First-principles data

formula	space group	case	functional	remark	result
orthorhombic CuNi₂Pd₂	Cmcm, #63	-	r²SCAN+rVV10	-	magnetic moment per atom 0.42 μB per atom
cubic CuH₆SrTi	F-43m, #216	-	AM05	doubtful: it includes the strain energy of another functional's geometry	enthalpy of formation 0.03 eV per atom
tetragonal CaNi₂O₄Sr	I4/mmm, #139	-	GGA-PBEsol	doubtful	enthalpy of formation -1.88 eV per atom
FePtF6	P-31c	no spin	HSE	-	mean atomic volume 11.3 A^3/atom
monoclinic Cu₄SSb₄Se₃Te₄	Pm, #6	(001) biaxial strain, ε = -1%	rev-vdW-DF2	doubtful	hole effective mass (harmonic mean over directions) 0.412 m_e
rhombohedral AlInO₃	R3c, #161	(10-10) biaxial strain, ε = -1%	r²SCAN	-	lowest zone-center optical phonon frequency (negative if imaginary) 150.4 cm^-1; mean clamped-ion dielectric constant 3.845; zero-frequency electronic refractive index (directional average) 1.961
rhombohedral Al₄As₈Ga₃In	R3m, #160	cell parameters taken from InGa₃Al₄P₈	GGA-PBEsol	-	calculated lowest direct bandgap 0.956 eV
cubic TaW₂	Fd-3m, #227	-	MS-B86bl	-	N(E) within ~0.2 eV of E_F 0.899 states/eV per atom